{"formula": "diffusion of the Al vacancy along the Σ5 (210)[001] symmetric tilt grain boundary in CsCl-type RuAl", "xc": "DFT (PBEsol)", "remark": "not checked against measurements", "migration barrier along [001] [eV]": 1.55, "migration barrier along [12̄0] [eV]": 2.79}
{"formula": "Ru self-adatom on hcp Ru(101̄2)", "case": "bulk-truncated surface, most stable termination", "xc": "RPBE", "remark": "the same calculation in r2SCAN missed its lab check; uses lower magnetic states in which it wasn't relaxed", "migration barrier along [010] [eV]": 0.94, "total diffusion barrier along [010] (formation energy plus migration barrier) [eV]": 1.26, "energy barrier to migration at right angles to [010] [eV]": 1.65, "E_act for diffusion across [010] (formation energy + hopping barrier) [eV]": 1.97}
{"formula": "AlPt", "sg": "P2₁3", "case": "Pt_Al–V_Al defect complex", "xc": "DFT (PBEsol)", "remark": "the same calculation in r2SCAN missed its lab check on diffusion in compounds", "E_mig [eV]": 1.24, "activation energy for diffusion (formation + migration), stoichiometric crystal at 300 °C [eV]": 4.33}
{"formula": "NiSi", "sg": "Pnma", "case": "Sn migration by the vacancy mechanism, on Si's site, paired with a vacancy of Si, axes b < a < c", "xc": "RPBE on r²SCAN geometries", "remark": "not checked against measurements; an upper bound; activation energies built on it missed their lab check", "migration energy along [010] [eV]": 1.40, "upper bound on the migration barrier for three-dimensional diffusion [eV]": 1.63, "peak energy of the highest impurity–vacancy exchange step, measured from the most strongly bound impurity–vacancy pair [eV]": 0.51}
{"formula": "AlNi", "sg": "Pm3̄m", "case": "zinc diffusing by the vacancy mechanism, on the Al sublattice, in a pair with one Al vacancy", "xc": "optB86b-vdW on r²SCAN geometries", "remark": "not checked against measurements; an upper bound; activation energies built on it missed their lab check", "migration energy for three-dimensional diffusion [eV]": 1.87, "peak energy of the highest impurity–vacancy exchange step, measured from the most strongly bound impurity–vacancy pair [eV]": 1.71}
{"formula": "hafnium vacancy defect at the (110)-oriented surface of FeB-type HfSi terminated by silicon atoms", "case": "surface atoms displaced to the lowest-energy structure found in the as-cut cell", "xc": "DFT (PBEsol)", "remark": "the same calculation in r2SCAN missed its lab check on pure metals' adatoms; a lower path may exist", "migration barrier along [001] [eV]": 3.93, "Q_∥ (E_f + E_m) for diffusion parallel to [001], stoichiometric crystal at 300 °C [eV]": 4.48, "energy barrier to migration at right angles to [001] [eV]": 3.98, "activation energy Q for diffusion transverse to [001], formation plus migration, at exact stoichiometry and 300 °C [eV]": 4.53}
{"formula": "diffusion of the Al self-interstitial along the coincidence interface of Al-terminated θ-CuAl2(001) with two sheets of graphene", "case": "matched at 3:20 surface cells, rotated by 15°, graphene strained by 3.5% and -0.4%", "xc": "rev-vdW-DF2", "remark": "the same calculation in r2SCAN missed its lab check; an idealized interface", "migration barrier along [010] [eV]": 0.30, "migration barrier along [1̄00] [eV]": 0.30}
{"formula": "monoclinic HfO₂", "case": "migration of the Ti(Hf)–V(Hf) pair, path: the lowest for long-range travel along one line, charge -4", "xc": "DFT (PBEsol)", "remark": "not checked against measurements", "E_mig [eV]": 2.25}
{"formula": "surface Ru vacancy on Al/Ru-terminated Ru₂Al₃(110) (Os₂Al₃ structure)", "case": "bulk-terminated surface", "xc": "DFT (PBEsol)", "remark": "the same calculation in r2SCAN missed its lab check on pure metals' adatoms; a lower path may exist; this ideal face wouldn't be stable in equilibrium; uses lower magnetic states in which it wasn't relaxed", "energy barrier to migration at right angles to [1̄10] [eV]": 2.70, "activation energy Q for diffusion transverse to [1̄10], formation plus migration, at exact stoichiometry and 300 °C [eV]": 3.13}
{"formula": "diffusion of the Rh self-interstitial along the coincidence interface of RhAl(110) with O-terminated α-quartz SiO2(0001)", "case": "10:6 surface unit cells, twist angle 0°, in-plane strain in SiO₂ of 0.9% and -1.1%", "xc": "DFT (PBEsol)", "remark": "the same calculation in r2SCAN missed its lab check; an idealized interface; metastable, as the host can rebuild around the defect", "migration barrier along [001] [eV]": 3.37}
{"formula": "Si vacancy on Si-terminated A15 Mo3Si(111)", "case": "bulk-truncated surface, most stable termination", "xc": "RPBE", "remark": "the same calculation in r2SCAN missed its lab check on pure metals' adatoms; may not be converged with the cell's size; this ideal face wouldn't be stable in equilibrium", "energy barrier to migration [eV]": 2.05, "activation energy for diffusion (formation + migration), stoichiometric crystal at 300 °C [eV]": 3.32}
{"formula": "zinc-blende SiGe", "case": "tantalum hopping between interstitial positions, an ordered alloy, path: the lowest for long-range travel, charge 0", "xc": "HSE06 hybrid DFT", "remark": "a change of spin could lower the barrier; not checked against measurements", "E_mig [eV]": 2.20, "migration volume (positive if pressure raises the barrier) [Å3]": 14.1, "rate of change of the diffusion barrier with equibiaxial tensile strain in the (001) plane [meV/%]": -97, "minimum strain derivative of the migration barrier over orientations, uniaxial stress along [110] (tensile strain positive) [meV/%]": -47, "max. dE_m/dε over orientations (uniaxial stress ∥ [110], tensile ε > 0) [meV/%]": -46}
{"formula": "Ti atom adsorbed on Si-terminated C54-TiSi₂(111)", "case": "ideal cut, with a the shortest axis and c the longest", "xc": "r2SCAN meta-GGA", "remark": "this method missed its lab check on pure metals' adatoms; a lower path may exist; uses lower magnetic states in which it wasn't relaxed; another, rearranged cut of this plane is lower; the path runs obliquely to this direction", "migration barrier along [1̄10] [eV]": 1.67, "Q_∥ (E_f + E_m) for diffusion parallel to [1̄10], stoichiometric crystal at 300 °C [eV]": 2.83, "energy barrier to migration at right angles to [1̄10] [eV]": 1.67, "activation energy Q for diffusion transverse to [1̄10], formation plus migration, at exact stoichiometry and 300 °C [eV]": 2.83}
{"formula": "AlN", "case": "migration of the B(Al)–V(Al) pair, path: the lowest for long-range travel within one plane, charge -3", "xc": "r2SCAN meta-GGA", "remark": "not checked against measurements", "E_mig [eV]": 1.98}
{"formula": "Zr adatom on the Al/Zr-terminated L1_2-Zr₃Al(100) surface", "case": "surface atoms displaced to the lowest-energy structure found in the as-cut cell", "xc": "RPBE", "remark": "the same calculation in r2SCAN missed its lab check on pure metals' adatoms; its lowest form is Zr on Al's site plus Al adatom", "energy barrier to migration [eV]": 1.12, "activation energy for diffusion (formation + migration), stoichiometric crystal at 300 °C [eV]": 2.30, "migration barrier counted from the lowest metastable state on its path [eV]": 0.80}
{"formula": "TiN", "sg": "Fm3̄m", "case": "nickel hopping between interstitial positions", "xc": "RPBE on r²SCAN geometries", "remark": "not checked against measurements", "migration energy for three-dimensional diffusion [eV]": 1.10, "solution energy at the highest saddle point, relative to bulk Ni [eV]": 6.99}